First-principles data

N<sub>6</sub>Zn (P1, triclinic), neutral Cl interstitial defect, 28 atoms/cell / DFT-PBEsol / net spin moment of the cell: 1 μB / largest spin moment on one atom: 0.090 μB
Cu2InBS4 (I-4), Sb substituting for S, 1 in 20 / DFT-PBEsol / net spin moment of the cell: 0.954 μB / largest spin moment on one atom: 0.106 μB
orthorhombic perovskite lanthanum gallate, Sr on the La site, substituted fraction x = 1/8 / DFT-r2SCAN / net spin moment of the cell: 0.999 μB / largest spin moment on one atom: 0.056 μB
chalcopyrite cadmium tin phosphide, Re on the Sn site, substituted fraction x = 1/10 / MS1 / net spin moment of the cell: 1 μB / largest spin moment on one atom: 0.525 μB
GaIn<sub>6</sub>P<sub>7</sub> (P1, triclinic), neutral In vacancy (site 2 of 3), 28 atoms/cell / DFT-r2SCAN (remark: doubtful: the moment doesn't fit the electron count, so bands are partly filled on this k-mesh) / net spin moment of the cell: 2.5 μB / largest spin moment on one atom: 0.458 μB
BaK<sub>4</sub>O<sub>12</sub>U<sub>3</sub> (Im-3m, cubic), vanadium on the U site, substituted fraction x = 1/6 / TASK / net spin moment of the cell: 1 μB / largest spin moment on one atom: 0.178 μB
Mn2CoAl (F-43m), Pb substituting for Al, 1 in 8 / BEEF-vdW (remark: doubtful: the moment doesn't fit the electron count, so bands are partly filled on this k-mesh) / net spin moment of the cell: 57.16 μB / largest spin moment on one atom: 3.247 μB
3R-silver gallium oxide, Pd on the Ga site, substituted fraction x = 1/7 / r²SCAN+rVV10 / net spin moment of the cell: 0.935 μB / largest spin moment on one atom: 0.573 μB
Cd<sub>3</sub>S<sub>2</sub>Te (P3m1, trigonal), neutral Cd on the Te site, 24 atoms/cell / r²SCAN+rVV10 (remark: doubtful) / net spin moment of the cell: 0.000 μB
Mg3BN3 (P4/mmm), Si substituting for N (6-fold site), 1 in 24 / DFT-PBEsol (remark: doubtful: the moment doesn't fit the electron count, so bands are partly filled on this k-mesh) / net spin moment of the cell: 1.222 μB / largest spin moment on one atom: 0.327 μB
Cs<sub>3</sub>H<sub>5</sub>Mn (I4/mcm, tetragonal), Rb on the Cs site (8-fold site), substituted fraction x = 1/12 / DFT-r2SCAN / net spin moment of the cell: 20 μB / largest spin moment on one atom: 3.697 μB
wurtzite GaP (P63mc), Ni substituting for Ga, 1 in 18 / DFT (LDA) (remark: doubtful: the moment doesn't fit the electron count, so bands are partly filled on this k-mesh) / net spin moment of the cell: 0.886 μB / largest spin moment on one atom: 0.376 μB
Br<sub>6</sub>K<sub>2</sub>LaRb (R3, rhombohedral), neutral native K interstitial, 40 atoms/cell / DFT-PBEsol (remark: doubtful: the moment doesn't fit the electron count, so bands are partly filled on this k-mesh) / net spin moment of the cell: 0.750 μB / largest spin moment on one atom: 0.202 μB
ordered W<sub>0.75</sub>Mo<sub>0.25</sub>S<sub>0.5</sub>Se<sub>1.5</sub> (P-6m2, hexagonal), As on the S site, substituted fraction x = 1/6 / rVV10 (remark: doubtful) / net spin moment of the cell: 0.189 μB / largest spin moment on one atom: 0.035 μB
Na2CdBr4 (Cmmm), neutral Na-on-Cd antisite, 28-atom cell / DFT-PBEsol / net spin moment of the cell: 1 μB / largest spin moment on one atom: 0.089 μB
Mg<sub>2</sub>O<sub>6</sub>ScTa (R3, rhombohedral), neutral Sc vacancy, 40 atoms/cell / r²SCAN+D3(BJ) / net spin moment of the cell: 3 μB / largest spin moment on one atom: 0.721 μB